Simulation summary

Task: estimate the HSE06-D3(BJ)//r2SCAN+rVV10 result for the reaction C6H15OSi* + H* → C6H16OSi at a full inhibitor layer of butyl(dimethylamino)dimethylsilane (bound by SiMe2(nBu)(NMe2) + H* → SiC6H15* + C2H7N; 2.5 per nm²) on amorphous HfO2 with 6.7 OH per nm² (1.19 nm² cell) (remark: r2SCAN+rVV10 missed its lab check on layers' densities and losses; one patch of a glass that a learned potential made).
Answer: reaction energy before product desorption 0.29 eV

Task: estimate the rev-vdW-DF2 result for the surface step CuO(acac)* → CuO* + acac* on the Cu(111) surface (acac: acetylacetonate) (remark: this method puts whole depositions too far uphill).
Answer: ΔE of reaction with adsorbates at infinite separation 0.87 eV

Task: estimate the r2SCAN+rVV10 result for the reaction N-H* + Hf(MeCp)2Me(OMe) → N-Hf(MeCp)2(OMe)* + CH4 (Hf(MeCp)2Me(OMe) = methoxo(methyl)bis(methylcyclopentadienyl)hafnium) at a full inhibitor layer of acetylacetone (enol) (bound by Hacac + NH2* → C5H7O2* + NH3; 3.4 per nm²), less one molecule per cell, on amorphous Si3N4 with 4.3 NH2 and 4.3 NH per nm² (1.16 nm² cell) (remark: not checked against measurements; its edge-sharing tetrahedra may be unusually reactive; one patch of a glass that a learned potential made; the slab has a lower form).
Answer: ΔE<sub>r</sub> for forming the adsorbed products from the non-interacting reactants 0.24 eV

Q: What does RPBE//r2SCAN+rVV10 give for the reaction PH3(g) → PH2* + H* (dissociative adsorption) at the two atoms of one dimer (bare Ge and bare Ge) on adsorbate-free Si<sub>0.5</sub>Ge<sub>0.5</sub>(001)-(2×1) with its in-plane lattice constrained to that of Si (−2.0%) (cell cross-section 2.36 nm² parallel to the surface) (remark: not checked against measurements; one random arrangement of the alloy)?
A: The reaction energy from separated reactants to product is -0.80 eV.

Task: estimate the optB88-vdW//rev-vdW-DF2 result for the dissociation of adsorbed NO into adsorbed N and O on Co(0001) (remark: not checked against measurements).
Answer: ΔE of reaction with adsorbates at infinite separation -1.66 eV

Task: estimate the optB88-vdW//rev-vdW-DF2 result for AlH<sub>3</sub>Br* -> AlH<sub>2</sub>Br* + H* on γ-TiAl(110) with Al termination (remark: this method puts whole depositions too far uphill; a bond is so stretched that an adsorbate may be little more than its pieces).
Answer: ΔE of reaction with adsorbates at infinite separation -0.25 eV

Task: estimate the RPBE//rev-vdW-DF2 result for ScCp2Cl* + AlCl₃* → ScCp2* + AlCl₄* on the Al/Sc-terminated Al₃Sc(111) surface (remark: this method puts whole depositions too far uphill).
Answer: ΔE of reaction with adsorbates at infinite separation 0.89 eV

Q: What does optB88-vdW//rev-vdW-DF2 give for the reaction SiH3SiH2* → SiH3* + SiH2* on Si/Ti-terminated C54-TiSi2(131) (axes a < b < c) (remark: not checked against measurements; an adsorbate has partly split)?
A: The ΔE of reaction with adsorbates at infinite separation is -0.76 eV.

Q: What does rev-vdW-DF2 give for the MoCl<sub>5</sub> + Al → MoCl<sub>4</sub> + AlCl reaction with all species adsorbed on Mo(110) (remark: this method puts whole depositions too far uphill)?
A: The ΔE of reaction with adsorbates at infinite separation is -1.00 eV.

Task: estimate the rev-vdW-DF2//r2SCAN+rVV10 result for the reaction Te (adatom) + P (top layer) → Te (top layer) + P (adatom) (an adatom's exchange into the top layer) on clean GaP(110) (1.25 nm² cell) (remark: not checked against measurements).
Answer: energy change of the reaction 0.75 eV and reaction energy to the product, at the best site found 0.56 eV

Q: What does r2SCAN+rVV10//rev-vdW-DF2 give for SiH<sub>3</sub>F(ads) → SiH<sub>2</sub>F(ads) + H(ads) on CoSi(100) with mixed Co/Si termination (remark: not checked against measurements; the slab's lower magnetic state isn't used)?
A: The ΔE of reaction with adsorbates at infinite separation is -0.51 eV.

Task: estimate the RPBE//rev-vdW-DF2 result for Mo(CO)₃* → Mo(CO)₂* + CO* on Si-terminated tetragonal MoSi₂(112) (remark: this method puts whole depositions too far uphill).
Answer: ΔE of reaction with adsorbates at infinite separation 0.52 eV

Task: estimate the optB88-vdW//rev-vdW-DF2 result for the splitting of the adsorbed acetylacetonate complex RhO(acac) into surface-bound Rh(acac) and O species on Rh(211) (acac: acetylacetonate) (remark: this method puts whole depositions too far uphill).
Answer: ΔE of reaction with adsorbates at infinite separation -0.03 eV

Task: estimate the rev-vdW-DF2 result for the reaction Mo(CH3NCH2)* → Mo* + CH3NCH2* on Mo/N-terminated β-Mo2N(001) (remark: this method puts whole depositions too far uphill).
Answer: ΔE of reaction with adsorbates at infinite separation -0.02 eV

Task: estimate the optB88-vdW//rev-vdW-DF2 result for the CH<sub>2</sub> + O → CH + OH reaction with all species adsorbed on W(110) (remark: not checked against measurements).
Answer: ΔE of reaction with adsorbates at infinite separation 0.41 eV

Task: estimate the rev-vdW-DF2 result for H–N bond scission in adsorbed NH to give adatoms on Ir(111) precovered with NH at 5.8 nm⁻² (1.03 nm² of surface per periodic cell) (remark: not checked against measurements).
Answer: ΔE of reaction with adsorbates at infinite separation 0.00 eV

Task: estimate the HSE06-D3(BJ)//r2SCAN+rVV10 result for the ligand transfer F* + Zn(C2H5)2 → C2H5* + ZnF(C2H5), which hands C2H5 to a top Ga atom (originally bonded to 3 F and 2 O) on fluorine-passivated β-Ga<sub>2</sub>O<sub>3</sub>(010) with 11.6 fluorine atoms per nm² (simulation cell with a 1.37 nm² cross-section parallel to the surface) (remark: not checked against measurements; the surface is metastable, as it has a lower form).
Answer: reaction energy from the separated reactants to the adsorbed products, before desorption -1.95 eV and E<sub>rxn</sub> for the most stable form of the surface found, isolated reactants to isolated products -0.53 eV

Task: estimate the RPBE//rev-vdW-DF2 result for surface decomposition of SiCl<sub>2</sub>* to SiCl* + Cl* on the Si termination of CoSi<sub>2</sub>(111) (remark: not checked against measurements).
Answer: ΔE of reaction with adsorbates at infinite separation -0.05 eV

Q: What does RPBE//rev-vdW-DF2 give for the reaction Ti(Cp)* + H* → Ti* + CpH* on Al-terminated Al3Ti(110) (remark: this method puts whole depositions too far uphill)?
A: The ΔE of reaction with adsorbates at infinite separation is 2.18 eV.

Q: What does r2SCAN+rVV10//rev-vdW-DF2 give for CH<sub>2</sub>OH* dissociation to CH<sub>2</sub>* + OH* on NbSi<sub>2</sub>(10-12)-Si (remark: not checked against measurements)?
A: The ΔE of reaction with adsorbates at infinite separation is -1.60 eV.

Q: What does optB88-vdW//rev-vdW-DF2 give for the reaction C2H2* → 2 CH* on Ni-terminated δ-Ni2Si(100) (axes b < a < c) (remark: not checked against measurements)?
A: The ΔE of reaction with adsorbates at infinite separation is 0.66 eV.

Task: estimate the optB88-vdW//r2SCAN+rVV10 result for the reaction [C5H9O2]* + MoO2Cl2 → Cl* + [C5H9O2]MoO2Cl* at a full inhibitor layer of pivalic acid (bound by tBuCOOH → C5H9O2* + ½ H2; 3.9 per nm²), less one molecule per cell, on bare TiN(100) (1.78 nm² cell) (remark: not checked against measurements; other bonds change too).
Answer: ΔE<sub>r</sub> for forming the adsorbed products from the non-interacting reactants 0.90 eV

Q: What does HSE06-D3(BJ)//r2SCAN+rVV10 give for the reaction O-H* + MoCl5 → O-MoCl4* + HCl at a full inhibitor layer of bis(dimethylamino)dimethylsilane (bound by SiMe2(NMe2)2 + H* → SiC4H12N* + C2H7N; 3.1 per nm²), less one molecule per cell, on amorphous Ta2O5 with 4.7 OH per nm² (1.27 nm² cell) (remark: not checked against measurements; its electronic state is in doubt; one patch of a glass that a learned potential made; other bonds change too; the slab has a lower form)?
A: The reaction energy to the fully separated products, referenced to the separated reactants is -0.90 eV.

Q: What does HSE06-D3(BJ)//r2SCAN+rVV10 give for the reaction O-H* + HfCp(NMe2)3 → O-Hf(C5H5)(NMe2)2* + HNMe2 (HfCp(NMe2)3 = (cyclopentadienyl)tris(dimethylamido)hafnium) at a full inhibitor layer of methanesulfonic acid (bound by MeSO3H + OH* → CH3SO3* + H2O; 3.4 per nm²), less one molecule per cell, on amorphous SiO2 with 4.1 OH per nm² (1.45 nm² cell) (remark: not checked against measurements; one patch of a glass that a learned potential made; the slab has a lower form)?
A: The reaction energy to the fully separated products, referenced to the separated reactants is -0.63 eV.